DFT results

HSE06 on r2SCAN geometries predicts that an O atom (bonded to 3 In and 1 Zn; 2.53 Å from the defect) at an O vacancy (charge 0; the missing O was bonded to 4 In; nearest metals In at 2.2 Å, In at 2.2 Å, In at 2.4 Å, In at 2.4 Å and In at 3.1 Å) in a-InGaZnO (In:Ga:Zn = 4:2:3) (remark: such values missed their lab check; a learned potential made the glass) has a ¹⁷O quadrupole coupling constant (C_Q) of 5.79 MHz.

ωB97M-V//ωB97X-D3(BJ) predicts that the gas-phase dissociation Sn(allyl)Cl3⁺ (rearranged) → Sn(allyl)Cl2⁺ (rearranged) + Cl (remark: not checked against measurements) has an energy of dissociation at 0 K of 1.74 eV.

DFT (PBEsol) predicts that L12 ZrRh3 (#221) (remark: not checked against measurements) has an electron-phonon coupling strength λ of 0.390, a transport lambda from the Eliashberg transport spectral function, 2∫α²_trF(ω)/ω dω of 0.393 and an ω_log of 19.1 meV.

DD-RSH-CAM gives the point defect Cr_Ge in zinc-blende Ge0.5Si0.5 (remark: this method missed its lab check on levels) a ZPL (h⁺ capture at q = -1) of 0.61 eV.

r2SCAN+rVV10 predicts that atomic N adsorbed on hydroxylated bixbyite Y2O3(111), with 3.1 bridging OH per nm² (surface coverage 0.52 /nm²) (remark: a bond of the surface opens) has a surface deformation energy of 2.03 eV, a ΔE_int of the deformed adsorbate and slab of -4.00 eV, a non-local van der Waals contribution to the adsorption energy of -0.11 eV, a ΔE_ZPE on adsorption of 0.09 eV and a highest harmonic vibrational frequency of the adsorbate of 1136 cm-1.

hybrid DFT (HSE06) gives the point defect V_Zr in monoclinic ZrO2 (#14) (charge -3, spin 1/2, about C1 symmetry, nucleus: Zr with 7 O at 2.06 to 2.28 Å, 4.08 Å from the atom with the most spin) (remark: this charge is never the stable one; the isotropic part lacks core polarization) a ⁹¹Zr anisotropic hyperfine coupling constant b (A∥ = a + 2b) of -2.86 MHz.

HISS predicts that non-defect O atom near the interface of a-In3GaZn2O8 with an a-HfO2 overlayer (3.9 Å into the amorphous In3GaZn2O8 from interface 2, total charge +1, reaction: O-H → H on another O, sought towards the channel's middle) (remark: one path at one site in one model; the products have a lower arrangement; not checked against measurements) has a reverse barrier of 1.17 eV and a ΔE_rxn of -0.89 eV.

r2SCAN + Boltzmann transport with a constant relaxation time predicts that ZrRhP (Pnma) (r2SCAN structure, axes b < a < c) (remark: this method missed its lab check on Hall coefficients for a constant mean free path; its Fermi surface is small, so slight doping could change this greatly; the mean Hall coefficient's sign depends on the scattering that is assumed) has a weak-field ordinary Hall coefficient at 295 K with the magnetic field along the a axis of -135 ×10⁻¹⁰ m³/C, an initial slope dρ_H/dB of the ordinary Hall resistivity for B ∥ b at 295 K (negative if electron-like) of -73.8 ×10⁻¹⁰ m³/C, a R_H (ordinary, B → 0, B ∥ c, T = 295 K, negative if electron-like) of -31.4 ×10⁻¹⁰ m³/C and an orientationally averaged weak-field ordinary Hall coefficient at 295 K of -79.9 ×10⁻¹⁰ m³/C.

DFT (PBEsol) gives Mo substituting for Al at the Σ5 (310)[001] symmetric tilt grain boundary in NiAl with the CsCl structure (1 solute atom per 0.78 nm²) (remark: not checked against measurements) a Δ(2γ_int) per solute atom in the Rice-Wang model, solute in the as-cleaved position (negative = embrittling) of 0.34 eV.

DD-PBE0 on r2SCAN geometries gives interstitial Co in amorphous Si3N4 (+2 charge state, Fermi level at the middle of the gap, averaged over supercells using the most stable site in each) (remark: not checked against measurements; a learned potential made the glass; the guest binds to a flaw of the glass in some cells) a solution energy relative to a free Co atom of -2.09 eV.

DFT (r2SCAN) predicts that the point defect O_i in cubic BN (#216) (remark: the spin is unsure; a lower state may be missing) has a no. of unpaired e⁻ (charge +1) of 1, a no. of unpaired e⁻ (charge 0) of 0.0, a no. of unpaired e⁻ (charge -2) of 0.0 and an O site-projected magnetic moment inside the PAW augmentation sphere, defect charge +1 of 0.04 Bohr magnetons.

optB86b-vdW on r2SCAN geometries gives Mn migration by the vacancy mechanism in WC (P-6m2) (on W's site, paired with a vacancy of W) (remark: the same calculation in r2SCAN missed its lab check) a diffusion activation energy at constant vacancy concentration of 3.73 eV.

transition-state theory on CCSD(T)//PBE0-D3(BJ) with Lindemann falloff predicts that the gas-phase reaction Zn(C2H5)(acac) → Zn(C2H5)(CH3) + CH3C(O)CHCO (acac: acetylacetonate) (remark: the same calculation in ωB97M-V missed its lab check on main-group rates; a bond opens before this saddle, over an unknown barrier) has a log₁₀ k_ub (s⁻¹), upper bound at T = 300 °C and p(N2) = 100 Pa of -8.5.

ωB97M-V/SMD//B3LYP-D4 with no outer waters predicts that the aqueous [TiF5(H2O)]²⁻ ion (spin-1/2 octahedral complex) has an ε_HOMO of -6.617 eV, a LUMO eigenvalue (state may have diffuse character) of 0.879 eV, a Gibbs energy of solvation in a continuum solvent of -946.9 kJ/mol and a total dipole moment (COM origin) of 9.33 D.

PBE0-D3(BJ)//ωB97X-D3(BJ) predicts that the gas-phase dissociative electron attachment e⁻ + AlH(nBu) → AlH + nBu⁻ (remark: not checked against measurements) has an E_th (thermochemical, 0 K) of 2.05 eV.

DFT (r2SCAN) predicts that tetragonal Zr4NiP (#124) (r²SCAN geometry) has a ballistic conductance per unit area across the (001) plane of 0.441 ×10¹⁵ S/m², a ballistic conductance per unit area across the (100) plane of 0.372 ×10¹⁵ S/m², a ballistic conductance per unit area across the (110) plane of 0.377 ×10¹⁵ S/m², a ballistic conductance per unit area across the (101) plane of 0.437 ×10¹⁵ S/m² and a ballistic conductance per unit area across the (111) plane of 0.427 ×10¹⁵ S/m².